First-principles data

Calculations on a C atom (bonded to 3 H and C; C-C 1.53 Å) of intact adsorbed AlEt3 on bare Ir(111) (coverage 0.98 per nm²) with r2SCAN ΔSCF on r2SCAN+rVV10 geometries (remark: not checked against measurements; partly dissociated, with a bond stretched by over 18%) yield a core-level C 1s binding-energy shift (relative to C bonded to 3 H and C in gaseous AlEt3, after adding the adsorbate-free surface's work function) of -0.74 eV, an initial-state part of the C 1s shift (relative to C bonded to 3 H and C in gaseous AlEt3, after adding the adsorbate-free surface's work function) of 1.01 eV and a final-state (screening) part of the C 1s shift (relative to C bonded to 3 H and C in gaseous AlEt3, after adding the adsorbate-free surface's work function) of -1.75 eV.
With r2SCAN, we obtain for a Ga atom (with a share of the trapped electrons; neighbours O at 1.86, 1.88 and 2.01 Å; nearest metal In at 2.70 Å; 1.6 Å from the defect) at an O vacancy (charge 0; the missing O was bonded to 1 In and 2 Ga; nearest metals Ga at 1.6 Å, In at 1.6 Å, Ga at 2.7 Å, Ga at 3.0 Å and In at 3.2 Å) in amorphous indium gallium oxide with an atomic In:Ga ratio of 1:1 (remark: not checked against measurements; a learned potential made the glass; with the core hole its sign may differ) a Ga 1s XPS binding energy shift (initial-state approximation) referenced to the mean of all Ga sites in the defect-free film of -0.33 eV and an initial-state Ga 1s core-level binding energy shift relative to the same atom in the defect-free structure of -0.05 eV.
With r2SCAN, we obtain for Si-for-Ru substitution in amorphous Ru37Ta37N26 (mean over sites) (remark: not checked against measurements; a learned potential made the glass; only 1 site gave a value; sites were chosen for an easy hop of the host's atom) a vacancy binding energy, Eb, with a neighbouring Ru vacancy (positive if attractive) of 0.51 eV and a vacancy-hop activation energy relative to Ru self-diffusion (migration barrier difference minus binding energy) of -0.58 eV.
With ωB97M-V/SMD//B3LYP-D4, we obtain for aqueous-phase oxidation of GeH3-H at the Ge-H bond by the HO2⁻ anion (3 further explicit waters, etchant at 1 mol/L, one-step oxidation) (remark: this method missed its lab check) a G_rel of the reactant complex (RC) at 25 °C, with the infinitely separated reactants set to zero of 17.1 kJ mol⁻¹ and a free energy of the product complex with respect to the isolated reactants at 25 °C of -339.1 kJ mol⁻¹.
Calculations on CH3N(CH)CCHN(CH2)CH2 adsorbate on Ni-terminated δ-Ni2Si(100) (lattice axes b < a < c) with RPBE//rev-vdW-DF2 (remark: the same calculation in rev-vdW-DF2 missed its lab check) yield a formation energy (gas-phase references: CH4, NH3, H2) of 10.19 eV.
With rev-vdW-DF2, we obtain for the splitting of surface-bound CH3C(CH3)CH3 into surface-bound CH3C(CH2)CH3 and one hydrogen adatom on the (001) face of beta-Mo2N terminated by molybdenum and nitrogen (remark: this method missed its lab check) a forward barrier Ea,fwd, referenced to the adsorbed reactant of 0.36 eV.
Calculations on magnesium incorporated on the aluminum sublattice (Mg_Al) in cubic AlSb (charge -1, no free-carrier scattering) with PBEsol (partly with r2SCAN force constants) + T-matrix and Boltzmann transport (remark: the same calculation in r2SCAN missed its lab check on dopants that give free carriers; the defect's scattering is probably a little low) yield a lattice thermal conductivity at 300 K for a defect concentration of 1 × 10¹⁷ cm⁻³ of 40.7 W m⁻¹ K⁻¹, a κph (T = 300 K, n_def = 1 × 10¹⁸ cm⁻³) of 40.4 W m⁻¹ K⁻¹, a kL (300 K, defect conc. 1e19 cm⁻³) of 37.7 W m⁻¹ K⁻¹, a lattice thermal conductivity (LTC) with 1 × 10^20 defects/cm^3 at T = 300 K of 26.3 W m⁻¹ K⁻¹ and a 300 K lattice thermal conductivity at a defect density of 1E21 cm-3 of 11.7 W m⁻¹ K⁻¹.
Calculations on the vapor-phase ligand metathesis of MoOCl4 with AlH3 giving MoH(O)Cl3 and AlH2Cl with ωB97M-V//ωB97X-D3(BJ) (remark: not checked against measurements) yield a ΔH_rxn at 298 K of -123.0 kJ mol⁻¹, a reaction Gibbs free energy (T = 100 °C, p = 1 bar) of -134.8 kJ mol⁻¹, a reaction Gibbs free energy (T = 200 °C, p = 1 bar) of -138.1 kJ mol⁻¹, a reaction Gibbs free energy (T = 300 °C, p = 1 bar) of -141.2 kJ mol⁻¹ and a reaction Gibbs free energy (T = 400 °C, p = 1 bar) of -144.4 kJ mol⁻¹.
Calculations on the reaction Si-C + HBr → Si-Br + H-C of one molecule with one Si-C bond in SiBCN (amorphous, 8 at% H, model formula Si28B24N54C8H10) (at the bond with the lowest transition state found) with rev-vdW-DF2 on r2SCAN+rVV10 geometries (remark: barely checked against measurements; the glass is a bond-switching model; this glass's gap and easiest reactions may be those of defects; probably about 0.2 eV too low, to judge by coupled cluster on molecules; the molecule may have easier ways to react) yield an activation energy relative to the molecule's lowest-energy state next to the bond of 1.68 eV.
Calculations on an O atom (bonded to 2 Ga and 2 Zn at 1.90 to 2.10 Å) in non-crystalline InGaZnO4 formed by cooling at 270 kelvin per picosecond (defect-free, quenched sample 8) with r2SCAN with semicore states (remark: such values missed their lab check; a learned potential made the glass) yield a ¹⁷O QCC (C_Q) of -2.11 MHz.
Calculations on the gas-phase reaction BH2(SiH3) → BH2 + SiH3 with a collision-limit estimate on ωB97M(2)//PBE0-D3(BJ) (remark: not checked against measurements) yield a log10(k∞,max/s⁻¹) at 200 °C of -22.3, a log10(k∞,max/s⁻¹) at 300 °C of -15.4 and a log10(k∞,max/s⁻¹) at 400 °C of -10.5.
With ωB97M-V//ωB97X-D3(BJ), we obtain for the gas-phase dissociation F3NO⁻ → NF3⁻ (much stretched) + O (remark: not checked against measurements) a dissociation energy (T = 0 K) of 4.38 eV.
Calculations on the reaction N-H* + SiH2Cl2 → N-SiH2Cl* + HCl (first ligand exchange) on Si(100)-(2×1):NH2,H with one NH2 and one H per dimer and the NH2 groups aligned along one side of the row (1.18 nm² cell) with r2SCAN+rVV10 (remark: not checked against measurements) yield an E_ads of the unreacted molecule (negative = bound) of -0.31 eV, an energy of the separated products relative to the separated reactants of 0.12 eV, a reaction energy at the most stable site found, from separated reactants to separated products of 0.06 eV, a reaction energy ΔE, separated reactants → adsorbed products (before desorption) of -0.18 eV and an E_des (product) of 0.30 eV.
Calculations on Ta-doped 2H-WS2 (P63/mmc) with 4.17% of W sites substituted (7.7×10²⁰ cm⁻³) (bulk layered crystal, periodic array of neutral dopants, at the undoped r2SCAN+rVV10 lattice, no spin-orbit coupling) with TASK on r2SCAN+rVV10 geometries (remark: not checked against measurements) yield a Fermi level position below the valence band maximum of 0.409 eV and an E_CBM − EF of 1.722 eV.
Calculations on a loss peak (mostly the O-H stretch of OH bonded to three Mg) in the infrared difference spectrum (after less before, reacting groups only, field normal to the surface, 20 cm-1 line width) of the step O-H* + HfCl4 → O-HfCl3* + HCl on hydroxylated MgO(111), with 13.1 bridging OH per nm² (0.9 nm² cell) with r2SCAN+rVV10 (remark: not checked against measurements; the product may have lower forms) yield a decrease in IR intensity per cell (single-line equivalent, matched by peak height) of 14 km/mol.
Calculations on Ti2Ag in I4/mmm (r2SCAN structure) with r2SCAN with spin–orbit coupling + Boltzmann transport with a constant mean free path (remark: not checked against measurements) yield a [ρ(B) − ρ(0)]/ρ(0) (orbital, B ⊥ J, mean of three axes, Bλ = 100 T nm) of 0.29 %, a [ρ(B) − ρ(0)]/ρ(0) (orbital, B ⊥ J, mean of three axes, Bλ = 1000 T nm) of 15 %, a longitudinal orbital MR ratio [ρ(B) − ρ(0)]/ρ(0) at Bℓ = 100 T nm, three-axis mean of 0.21 % and a longitudinal orbital MR ratio [ρ(B) − ρ(0)]/ρ(0) at Bℓ = 1000 T nm, three-axis mean of 11 %.
Calculations on SiH2Cl adsorbed on Si-terminated tetragonal MoSi2(112) precovered with 4.0 N(CH3)2 per nm² (1.24 nm² cell) with rev-vdW-DF2 (remark: this method missed its lab check on clean surfaces; an adsorbed state may be short-lived) yield an adsorption energy penalty vs. the clean surface (positive = weaker binding) of 0.45 eV.
Calculations on C on the O site of an amorphous HfO2 film stacked between Ru(0001) electrodes (1.3 Å from the electrode's outer plane at interface 1, at a site bonded to 3 Hf + 1 Ru, 10.5×10¹³ per cm²) with LAK (remark: one site in one model; the defect moves or rebonds away from this site; includes another atom's leaving its site; includes a wider rearrangement of the stack; far spins add noise; not checked against measurements) yield a defect formation energy (DFE) at the electrode's EF, w.r.t. C(graphite) and molecular O2 of 4.11 eV.
With B3LYP-D4/C-PCM with no outer waters, we obtain for aqueous [Sb(C2H3O2)(OH)3]⁻ (seesaw, singlet, ligand bound by 1 carboxyl O; ligand, in any protonation state: acetate) a highest vibrational wavenumber in the harmonic approximation of 3784 cm^-1.
With r2SCAN, we obtain for an interstitial La in organosilicate glass (SiCOH), CH3/Si = 1/3 (charge +2, Fermi level at mid-gap, mean over cells' lowest sites) (remark: not checked against measurements; the glass is a bond-switching model) a solution energy referenced to bulk La of 0.04 eV and an incorporation energy relative to an isolated La atom of -3.89 eV.
Calculations on the reaction O-H* + RuO4 → O-RuO3(OH)* at a full inhibitor layer of pivalic acid (bound by tBuCOOH + OH* → C5H9O2* + H2O; 2.8 per nm²), less one molecule per cell, on amorphous SiO2 film surface with an areal OH density of 4.1/nm² (1.45 nm² cell) with optB88-vdW//r2SCAN+rVV10 (remark: not checked against measurements; one patch of a glass that a learned potential made; the slab has a lower form) yield a ΔETS (vs. separated reactants) of 0.74 eV, a ΔE‡ (from the adsorbed state) of 1.40 eV, an ETS(inhibited) − ETS(uninhibited), each at its best site of 0.20 eV and a ΔE_rxn (separated reactants → adsorbed products) of 0.52 eV.
Calculations on the post-reaction complex of the ligand exchange NbI5 + AlCl3 → NbClI4 + AlCl2I in the gas phase (singlet) with ωB97X-D3(BJ) yield a ΔS with respect to the free reactants at 298 K and 1 bar of -180.6 J/(mol K), a r_Nb–Cl (extra reactant–reactant bond) of 2.63 Å, a Mayer bond order of the additional Nb–Cl bond between the two reactants of 0.56 and a Hirshfeld group charge Q of the atoms originating from the first reactant of 0.13 e.
Calculations on the reaction N-H* + MoO2(acac)2 → N-MoO2(acac)* + Hacac (MoO2(acac)2 = bis(acetylacetonato)dioxomolybdenum) at a full inhibitor layer of acetic acid (bound by AcOH + NH2* → C2H3O2* + NH3; 4.3 per nm²) on amorphous Si3N4 with 4.3×10¹⁴ cm⁻² NH2 and 4.3×10¹⁴ cm⁻² NH (1.16 nm² cell) with HSE06-D3(BJ)//r2SCAN+rVV10 (remark: not checked against measurements; an unconfirmed saddle; its edge-sharing tetrahedra may be unusually reactive; one patch of a glass that a learned potential made; the slab has a lower form) yield a ΔETS (vs. separated reactants) of 1.18 eV, a ΔE‡ (from the adsorbed state) of 2.29 eV and an ETS(inhibited) − ETS(uninhibited), each at its best site of 1.88 eV.
With harmonic transition-state theory on r2SCAN+rVV10//rev-vdW-DF2, we obtain for the dissociation of adsorbed CH2NH2 into adsorbed CHNH2 and H on Ru(10-11) (remark: the same calculation in rev-vdW-DF2 missed its lab check on barriers) a log10 of the forward rate coefficient in s⁻¹ at 200 °C of 10.4, a log10 of the forward rate coefficient in s⁻¹ at 300 °C of 10.8, a log10 of the forward rate coefficient in s⁻¹ at 400 °C of 11.2 and a log10 of the backward rate constant in site⁻¹ s⁻¹ at 300 °C and unit coverages of 6.7.
With HSE06, we obtain for a carbon–nitrogen defect pair (C_O–N_O) in monoclinic Ga2O3 (in its lowest form at each charge) (remark: not checked against measurements) a defect relaxation volume in charge state +3 at EF = E_VBM of 10.2 Å³, a trace of the relaxation volume tensor for q = +3, EF at the CBM of 32.5 Å³, a strain derivative of the defect formation energy, dE_f/dε, for biaxial tension in the (001) plane, q = +3, EF at the VBM of -67 meV/% and a rate of change of formation energy with axial tensile strain, stress applied along [100] only, charge +3, electron chemical potential at the valence band maximum of 66 meV/%.
Calculations on the gas-phase dissociation IrCp(CO)(N2) → Ir(CO)(N2) + Cp with PBE0-D3(BJ)//ωB97X-D3(BJ) (remark: not checked against measurements) yield a BDE(0 K) of 3.49 eV.
With transition-state theory on PBEsol with r2SCAN+rVV10's prefactor, we obtain for an isolated Rh atom adsorbed at the B-type ledge of Cu(111) (triangular microfacet geometry) (remark: the same calculation in r2SCAN+rVV10 missed its lab check on barriers; the adatom is metastable, as it's lower once it enters or rearranges the surface; the prefactor is assumed, and may be tenfold off; only a scale, as the barrier is under 3 kT) an interlayer mass-transport rate per path, exchange mechanism, downward, at 25 °C of 1.3e+12 s⁻¹, an interlayer mass-transport rate per path, exchange mechanism, downward, at 100 °C of 1.4e+12 s⁻¹, an interlayer mass-transport rate per path, exchange mechanism, downward, at 250 °C of 1.6e+12 s⁻¹ and an interlayer mass-transport rate per path, exchange mechanism, downward, at 400 °C of 1.7e+12 s⁻¹.
Calculations on scandium incorporated on the molybdenum sublattice (Sc_Mo) in 2H-MoS2 (with the pure elements as reservoirs) with r2SCAN+rVV10 with HSE06 band edges (remark: not checked against measurements) yield a formation energy for EF in the middle of the band gap of -0.37 eV and a favoured charge state with the Fermi energy at the middle of the band gap of -1 e.
Calculations on one N atom replacing one O atom in amorphous In-Ga-Zn oxide (In:Ga:Zn atomic ratio 1:2:1) (mean over sites) with DD-PBE0 (remark: a learned potential made the glass; not checked against measurements, and a related check on crystals missed) yield a (1+/1−) transition level below the conduction band of 1.44 eV and a (1+/1−) transition level above the valence band of 2.37 eV.
Calculations on the reaction O-H* + Si(nPr)Cl3 → O-Si(nPr)Cl2* + HCl (first ligand exchange) on monoclinic HfO2(-111) ALD starting surface with 2.3 terminal hydroxyls and 2.3 bridging hydroxyls (OH) per nm² (1.31 nm² cell) with RPBE//r2SCAN+rVV10 (remark: r2SCAN+rVV10 missed its lab check on barriers; a lower path may exist) yield a ΔE‡ (from the start of the path) of 0.51 eV, a relative energy of the transition state (zero = separated reactants) of 1.30 eV, a ΔE‡_rev (referenced to an intermediate) of 1.45 eV and an overall energy barrier including desorption (largest rise from any state to a later one) of 1.30 eV.
Calculations on an O atom (bonded to 1 In, 1 Ga and 1 Zn; 3.72 Å from the defect) at an O vacancy (charge 0; the missing O was bonded to 2 In and 2 Zn; nearest metals In at 1.7 Å, Zn at 2.1 Å, In at 2.2 Å, Zn at 2.6 Å and Ga at 3.2 Å) in amorphous In-Ga-Zn-O (In:Ga:Zn = 3:1:1) with LAK on r2SCAN geometries (remark: such values missed their lab check; a learned potential made the glass) yield a ¹⁷O QCC (C_Q) of -2.64 MHz.
With r2SCAN, we obtain for an In atom (bonded to 5 O; to 6 O without the defect; 2.66 Å from the defect) at an O vacancy (charge 0; the missing O was bonded to 3 In and 1 Zn; nearest metals In at 2.0 Å, In at 2.0 Å, In at 2.7 Å, Zn at 2.7 Å and Zn at 2.9 Å) in amorphous indium zinc oxide with an atomic In:Zn ratio of 1:3 (remark: such values missed their lab check, which had only other elements; a learned potential made the glass; it may ionize in a larger cell) a ¹¹⁵In NQCC (C_Q) of 250 MHz and a quadrupolar asymmetry of 0.45.